Pb₂SrS₃ (P3̄m1)
functional: MACE-MPA-0 (machine-learned potential)
lowest zone-center optical phonon frequency (negative if imaginary): 36.97 cm⁻¹

chalcopyrite copper aluminum disulfide
functional: HISS
lowest zone-center optical phonon frequency (negative if imaginary): 83.96 cm⁻¹

nickel trialuminide (NiAl₃) (C2/m), -1% axial strain in the [100] direction
functional: r2SCAN
lowest zone-center optical phonon frequency (negative if imaginary): 120.5 cm⁻¹

SrAg₄P₂ (R3̄m)
functional: PBEsol
lowest zone-center optical phonon frequency (negative if imaginary): 53.36 cm⁻¹

SrPd₂In₅ (Immm)
functional: PBEsol
lowest zone-center optical phonon frequency (negative if imaginary): 43.07 cm⁻¹

TlSbF4 (C2), -2% biaxial strain in the (001) plane
functional: MACE-MPA-0 (machine-learned potential)
lowest zone-center optical phonon frequency (negative if imaginary): 29.82 cm⁻¹

Mg2HgZn2Te5 (R3m), +2.25% shear strain between [0001] and [11-20]
functional: r2SCAN
lowest zone-center optical phonon frequency (negative if imaginary): 17.26 cm⁻¹

Cu₅SnSb (P4/mmm)
functional: HSE06
remark: doubtful: it relaxed to a cell whose proportions differ from the given one's by over 8%
lowest zone-center optical phonon frequency (negative if imaginary): 61.71 cm⁻¹

InZnAs2 (P2/m)
functional: PBEsol
lowest zone-center optical phonon frequency (negative if imaginary): 54.53 cm⁻¹

NbAu₂ (P6/mmm), P = 12 GPa
functional: HSE06
lowest zone-center optical phonon frequency (negative if imaginary): 57.47 cm⁻¹

CoSn (P2₁/m)
functional: PET-OMat-S (machine-learned potential)
lowest zone-center optical phonon frequency (negative if imaginary): 117.1 cm⁻¹

LaYMo₂N₆ (Pm), uniaxial strain ∥ [001]: +2.4%, transverse dimensions constant
functional: r2SCAN
lowest zone-center optical phonon frequency (negative if imaginary): 47.55 cm⁻¹
⟨ε_∞⟩: 7.208
static refractive index n(0) averaged over directions: 2.685

PbCd₃Se₃Te (Pmm2), +1.5% (010) biaxial strain
functional: PBEsol
lowest zone-center optical phonon frequency (negative if imaginary): 22.77 cm⁻¹
⟨ε_∞⟩: 7.872
static refractive index n(0) averaged over directions: 2.806

MgZn₅Se₆ (Pmm2)
functional: PBEsol
lowest zone-center optical phonon frequency (negative if imaginary): 41.87 cm⁻¹
⟨ε_∞⟩: 6.901
κ_l,avg (300 K): 12.05 W m⁻¹ K⁻¹
Tr(κ_L)/3 at 300 K with zero isotopic mass variance: 12.47 W m⁻¹ K⁻¹
static refractive index n(0) averaged over directions: 2.627

RuNbCN (Amm2)
functional: PET-OMat-S (machine-learned potential)
lowest zone-center optical phonon frequency (negative if imaginary): -87.07 cm⁻¹

Mg₃Hf₂TiIr₃Ga₃ (Imm2), ε_biax = +3.6% in the (001) plane, all other strains zero
functional: r2SCAN
lowest zone-center optical phonon frequency (negative if imaginary): 52.35 cm⁻¹